Simulation summary

At the PBE0-D3(BJ)//ωB97X-D3(BJ) level, the gas-phase electron-impact dissociative ionization MnO3Cl + e⁻ → O⁺ + MnO2Cl + 2e⁻ (remark: not checked against measurements; the double hybrid and the other functionals disagree; a ground state's spin is unsure) shows a thermochemical threshold energy at 0 K of 16.46 eV. According to r2SCAN-D4//ωB97X-D3(BJ), the gas-phase ion-pair formation e⁻ + Mo(SiH3)F5 → Mo(SiH3)F4⁺ (rearranged) + F⁻ + e⁻ (remark: not checked against measurements) has a thermochemical threshold energy at 0 K of 8.30 eV. According to B2GP-PLYP-D3(BJ)//ωB97X-D3(BJ), the gas-phase dissociative electron attachment e⁻ + V(NMe2)2 → V(NMe2) + NMe2⁻ (remark: not checked against measurements) has a thermochemical threshold energy at 0 K of 2.81 eV. According to PBE0-D3(BJ)//ωB97X-D3(BJ), VOBr⁺ formation from gas-phase VOBr2 (e⁻ + VOBr2 → VOBr⁺ + Br + 2e⁻) (remark: not checked against measurements) has a thermochemical threshold energy at 0 K of 12.08 eV. According to PBE0-D3(BJ)//ωB97X-D3(BJ), the gas-phase dissociative ionization e⁻ + SnMe3(SMe) → SnMe3 + SMe⁺ + 2 e⁻ (remark: not checked against measurements) has a thermochemical threshold energy at 0 K of 12.14 eV. According to B2GP-PLYP-D3(BJ)//ωB97X-D3(BJ), the gas-phase dissociative ionization e⁻ + SiH(NiPr2) → SiH⁺ + NiPr2 + 2 e⁻ (remark: not checked against measurements) has a thermochemical threshold energy at 0 K of 11.90 eV. At the PBE0-D3(BJ)//ωB97X-D3(BJ) level, the gas-phase dissociative electron attachment e⁻ + ZnMe(SiMe3) → Zn(SiMe3)⁻ + CH3 (remark: not checked against measurements) shows a thermochemical threshold energy at 0 K of 2.09 eV. According to B2GP-PLYP-D3(BJ)//ωB97X-D3(BJ), Mn(CO)3⁺ formation from gas-phase MnBr(CO)3 (e⁻ + MnBr(CO)3 → Mn(CO)3⁺ + Br + 2e⁻) (remark: not checked against measurements) has a thermochemical threshold energy at 0 K of 10.85 eV. According to CCSD(T)//ωB97X-D3(BJ), the gas-phase dissociative electron attachment e⁻ + InCl2(NH3) → InCl2⁻ + NH3 (remark: not checked against measurements) has a thermochemical threshold energy at 0 K of -2.47 eV. According to CCSD(T)//ωB97X-D3(BJ), dissociative electron attachment to gas-phase AlH2Cl yielding Cl⁻ and AlH2 (remark: not checked against measurements) has a thermochemical threshold energy at 0 K of 1.62 eV. According to ωB97M-V//ωB97X-D3(BJ), the gas-phase dissociative ionization e⁻ + TaCl2Br → TaClBr + Cl⁺ + 2 e⁻ (remark: not checked against measurements; a ground state's spin is unsure) has a thermochemical threshold energy at 0 K of 17.78 eV. At the ωB97M-V//ωB97X-D3(BJ) level, the gas-phase electron-impact dissociative ionization CH2ClCH2Cl + e⁻ → Cl⁺ + CH2ClCH2 + 2e⁻ (parent molecule: 1,2-dichloroethane) shows a thermochemical threshold energy at 0 K of 16.56 eV. According to ωB97M-V//ωB97X-D3(BJ), the gas-phase dissociative ionization e⁻ + MoO2Cl(NEtMe) → MoO2Cl + NEtMe⁺ (rearranged) + 2 e⁻ (remark: not checked against measurements) has a thermochemical threshold energy at 0 K of 8.73 eV. At the PBE0-D3(BJ)//ωB97X-D3(BJ) level, the gas-phase dissociative electron attachment e⁻ + AlMe(NH2)2 → Al(NH2)2⁻ + CH3 (remark: not checked against measurements) shows a thermochemical threshold energy at 0 K of 2.55 eV. According to ωB97M-V//ωB97X-D3(BJ), the gas-phase ion-pair formation e⁻ + InCpMe2 → InMe2⁺ + Cp⁻ + e⁻ (remark: not checked against measurements) has a thermochemical threshold energy at 0 K of 6.62 eV. According to r2SCAN-D4//ωB97X-D3(BJ), the gas-phase dissociative electron attachment e⁻ + NbO(OMe)2 → Nb(OMe)2 + O⁻ (remark: not checked against measurements) has a thermochemical threshold energy at 0 K of 5.81 eV. According to B2GP-PLYP-D3(BJ)//ωB97X-D3(BJ), dissociative electron attachment to gas-phase RuHF2 yielding H⁻ and RuF2 (remark: not checked against measurements) has a thermochemical threshold energy at 0 K of 1.71 eV. According to B2GP-PLYP-D3(BJ)//ωB97X-D3(BJ), the gas-phase dissociative electron attachment e⁻ + Mo(NtBu)Br → Mo(NtBu) + Br⁻ (remark: not checked against measurements; a ground state's spin is unsure; spin-contaminated) has a thermochemical threshold energy at 0 K of 1.24 eV. At the B2GP-PLYP-D3(BJ)//ωB97X-D3(BJ) level, the gas-phase dissociative electron attachment e⁻ + NH2I → NHI⁻ (as loosely held pieces) + H (remark: not checked against measurements; a ground state's spin is unsure) shows a thermochemical threshold energy at 0 K of 2.33 eV. According to CCSD(T)//ωB97X-D3(BJ), electron-impact ion-pair formation from gas-phase Si(O)HBr giving SiHBr⁺ and O⁻ (remark: not checked against measurements) has a thermochemical threshold energy at 0 K of 13.62 eV. At the r2SCAN-D4//ωB97X-D3(BJ) level, fragmentation of the vapor-phase tetrahydrofuran complex AlBr3(C4H8O) on electron capture into Br⁻ and AlBr2(C4H8O) (thf: tetrahydrofuran) (remark: not checked against measurements) shows a thermochemical threshold energy at 0 K of 1.18 eV. At the r2SCAN-D4//ωB97X-D3(BJ) level, the gas-phase dissociative electron attachment e⁻ + AgCl(CNMe) → AgCl⁻ + CNMe (CNMe: methyl isocyanide) (remark: not checked against measurements) shows a thermochemical threshold energy at 0 K of 0.21 eV. At the ωB97M-V//ωB97X-D3(BJ) level, the gas-phase dissociative electron attachment e⁻ + GeF4(NCMe) → GeF3(NCMe)⁻ (as loosely held pieces) + F (NCMe: acetonitrile) (remark: not checked against measurements) shows a thermochemical threshold energy at 0 K of 1.05 eV. At the ωB97M-V//ωB97X-D3(BJ) level, the gas-phase dissociative ionization e⁻ + ZnEt(OEt) → Zn(OEt)⁺ + C2H5 + 2 e⁻ (remark: not checked against measurements) shows a thermochemical threshold energy at 0 K of 11.13 eV.